Calculations on the tetragonal Ba2YO3F (100) surface (space group P4/nmm, No. 129) (thickness t = 4.3 Å) with HSE yield a mean distance to the nearest neighbour of 2.304 Å, a distance between the film's outermost nuclei of 2.558 Å and a shortest distance between two atoms of 2.115 Å. With r2SCAN+D3(BJ), we obtain for a two-dimensional (2D) nanosheet of monoclinic NbTeI3 (space group P2/c, No. 13) (2-layer) a mean distance to the nearest neighbour of 2.797 Å, a height between the outermost atoms of 13.60 Å and a mean spacing of the layers of 7.485 Å. Calculations on the (11-20) surface of Pd2NiGe4 (space group R-3m) (9.6 Å film) with r²SCAN yield a mean distance to the nearest neighbour of 2.409 Å, a distance between the film's outermost nuclei of 8.290 Å and a shortest distance between two atoms of 2.330 Å. Calculations on the tetragonal Mn2NiAl3 (110) surface (space group P4/mmm, No. 123) (thickness t = 3.9 Å) with r²SCAN yield a mean distance to the nearest neighbour of 2.534 Å, a distance between the film's outermost nuclei of 2.187 Å and a shortest distance between two atoms of 2.381 Å. With GGA-PBEsol, we obtain for the monoclinic La6C2N (010) surface (space group C2/m, No. 12) (thickness t = 3.6 Å) a mean distance to the nearest neighbour of 2.319 Å, a distance between the film's outermost nuclei of 2.386 Å and a shortest distance between two atoms of 2.303 Å. With r²SCAN, we obtain for the (001) surface of Pd2AsSe (space group P21/c) (8.5 Å film) a mean distance to the nearest neighbour of 2.464 Å, a distance between the film's outermost nuclei of 8.357 Å and a shortest distance between two atoms of 2.427 Å. With GGA-PBEsol, we obtain for a film, in (11-20) orientation, of TaWC2 (approx. thickness 7 Å, Nb instead of the outermost Ta) a mean distance to the nearest neighbour of 2.111 Å, a height between the outermost atoms of 5.914 Å and a distance from a replaced site to the nearest atom of the rest of the film of 2.048 Å. With r²SCAN, we obtain for the (110) surface of LaAu2 (space group Imma) (3.9 Å film) a mean distance to the nearest neighbour of 2.877 Å, a distance between the film's outermost nuclei of 3.231 Å and a shortest distance between two atoms of 2.859 Å.